[PBEsol+U+V (each end's U and V by linear response)] LiFe(SO4)F in P-1, element: Li: PBEsol+U+V mean deinsertion voltage from the starting composition to the Li-free host = 4.18 V